{"compound": "a single Au adatom at an A step (with a square microfacet) of Pd(111)", "method": "GGA-PBEsol", "d_NN(Pd) at the step foot [Å]": 2.68, "atoms-in-molecules (Bader) charge at the step foot [e]": -0.13, "absolute Hirshfeld spin moment at the foot of the step [Bohr magnetons]": 0.00}